DFT results

Compound & Case & Theory & Remark & Result \\
\hline
bilayer of α-In2Se3 (fourfold side up) on α-In2Se3 (fourfold side down) in AbBcA AcBbA stacking & stacking sequence read from the bottom up, capital letters denote anions & DFT (LDA) & not checked against measurements; a layer's own planes slip at some shifts, so it may keep its form only by symmetry & energy referenced to the AbBcA BaCcB stacking order 101.87 meV per unit cell; van der Waals gap (distance between facing atomic planes) 3.727 Å \\
bilayer of α-In2Se3-type Ga2Se3 (fourfold side up) on α-In2Se3-type Ga2Se3 (fourfold side down) in AbBcA AcBbA stacking & stacking sequence read from the bottom up, capital letters denote anions & optB86b-vdW & not checked against measurements; sensitive to the choice of valence shells & energy referenced to the AbBcA BaCcB stacking order 87.00 meV per unit cell; van der Waals gap (distance between facing atomic planes) 3.823 Å \\
a bilayer of α-In2Se3-type In2S3 (fourfold side up) on α-In2Se3-type In2S3 (fourfold side down) with its upper layer shifted 1/6 of the cell's long diagonal from AbBcA AcBbA stacking & sites lettered from the bottom, anions in capitals, AbBcA BaCcB is at 1/3 & r2SCAN+rVV10 & not checked against measurements; a layer's own planes slip at some shifts, so it may keep its form only by symmetry & energy referenced to the AbBcA BaCcB stacking order 55.16 meV per unit cell; van der Waals gap (distance between facing atomic planes) 3.305 Å; potential step (top vacuum minus bottom vacuum) -12.1 mV \\